DFT results

C15 LaMg₂ [Fd-3m, No. 227] / DFT (PBEsol) / electron-phonon resistivity at 300 K: 63.7 μΩ-cm